Simulation summary

Al3GeP2 (space group I-4m2), (101) face by r²SCAN (remark: perhaps lowered by a distortion) => surface formation energy 0.9 J m-2
Ti9In4C6 (space group P3m1), (0001) surface by r²SCAN => surface formation energy 0.6 J m-2
KV3S6 (space group P-62m), (0001) face, alternative termination by r²SCAN (remark: may be polar) => surface formation energy 0.5 J m-2
Cr2Si9C9P4 (space group R3m), (11-26) face, NSP calculation by r²SCAN (remark: may be polar) => surface formation energy 2.6 J m-2
CaSc3O5 (space group Cmcm), (131) surface by r²SCAN => surface formation energy 1.2 J m-2
Y2AlGe (space group P21/m), (10-1) face by r²SCAN => surface formation energy 0.9 J m-2
Cd23PtSe24 (space group C2/m), (111) face by r²SCAN => surface formation energy 0.4 J m-2
Rb2SiBr4 (space group P21/m), (010) face by r²SCAN => surface formation energy 0.1 J m-2
Sc3Ti2Ge3 (space group Pnma), (010) surface by r²SCAN => surface formation energy 1.5 J m-2
Ni4ZnGa6Ge2 (space group R-3m), (01-15) face, NSP calculation by r²SCAN => surface formation energy 1.0 J m-2
Na3PO3S (space group R3c), (01-12) face by r²SCAN => surface formation energy 0.4 J m-2
Ti2TaMnCo4 (space group P4/mmm), (100) face by r²SCAN => surface formation energy 2.5 J m-2
SrLa7GaAl7O24 (space group R3), (10-10) face by r²SCAN => surface formation energy 1.5 J m-2
Ba10CuB5N12 (space group I-42m), (001) face by r²SCAN => surface formation energy 0.6 J m-2
ZrGe8Si3Se24 (space group P1), (010) face by r2SCAN+rVV10 (remark: perhaps lowered by a distortion) => surface formation energy 0.6 J m-2
BePtBr6 (space group C2221), (310) surface by r²SCAN (remark: perhaps lowered by a distortion) => surface formation energy 0.0 J m-2
SrLa3Cr2Ru2O12 (space group P1), (1-12) face by r²SCAN => surface formation energy 1.4 J m-2
monoclinic Ba2BiSbO6, (011) face by r²SCAN => surface formation energy 0.8 J m-2
BaCdS2 (space group Pnma), (100) face by r2SCAN+rVV10 => surface formation energy 0.8 J m-2
Ca2Ag17 (space group R-3m), (02-21) surface by r²SCAN => surface formation energy 0.9 J m-2
Ag8CuMg15Ga7TiS32 (space group P1), (110) surface by r²SCAN => surface formation energy 0.6 J m-2
V2MoRu (space group Fm-3m), (211) surface by r2SCAN+rVV10 => surface formation energy 3.5 J m-2
Zr3Ru2OsB3 (space group Pmma), (011) face by r²SCAN => surface formation energy 2.9 J m-2
NaAgMgSnO4 (space group P21/c), (11-1) face by r2SCAN+rVV10 => surface formation energy 1.2 J m-2